W3CrB4 [P1], Ga substituting for B (site 4 of 4), 1 in 16
functional: rev-vdW-DF2
density of states within about 0.4 eV of the Fermi level: 0.435 states/eV per atom

Mo3Ti2S5Se5 [Cm, #8]
functional: BEEF-vdW
density of states within about 0.4 eV of the Fermi level: 0.407 states/eV per atom

YPd4Zn8 [C2/m, #12], neutral zinc-site vacancy (V(Zn)) (12-fold site), 26 atoms per supercell
functional: DFT-HSE06
density of states within about 0.4 eV of the Fermi level: 0.377 states/eV per atom

TbCuSi [P63/mmc, #194]
functional: optPBE-vdW
density of states within about 0.4 eV of the Fermi level: 1.830 states/eV per atom
spin polarisation near the Fermi level: -77.77 %
largest spin moment on one atom: 5.735 μB
lab value: ordered moment = 8.7 μB (Ni2In type, for Tb)